SrNiIrZn [R3m]; r2SCAN; calculated fundamental gap including spin–orbit effects 0.00 eV
Y6Mg23Sb [Fm-3m, No. 225]; r2SCAN; calculated fundamental gap including spin–orbit effects 0.00 eV
Y4Te3S [Cmmm, No. 65]; r²SCAN+rVV10; calculated fundamental gap including spin–orbit effects 0.00 eV
Pt5ZnTe [P4/mmm, No. 123]; HSE06; calculated fundamental gap including spin–orbit effects 0.00 eV
La2YFeSn [P4/mmm, No. 123]; r2SCAN; calculated fundamental gap including spin–orbit effects 0.00 eV
Zr2WAl3 [R-3m]; r2SCAN; calculated fundamental gap including spin–orbit effects 0.00 eV
PdSiSb [P21/c]; HSE06; calculated fundamental gap including spin–orbit effects 0.00 eV
BaPt2Sn [Pmmn, No. 59]; r2SCAN; calculated fundamental gap including spin–orbit effects 0.00 eV
W5RhIr4 [P4/mmm]; r2SCAN; calculated fundamental gap including spin–orbit effects 0.00 eV
VFe4Ir [F-43m, No. 216]; r2SCAN; calculated fundamental gap including spin–orbit effects 0.00 eV
Y8GeTe4Se3 [R-3m, No. 166]; r²SCAN+rVV10; calculated fundamental gap including spin–orbit effects 0.00 eV
Pd4Cu3Bi [P4/mmm, No. 123]; r2SCAN; calculated fundamental gap including spin–orbit effects 0.00 eV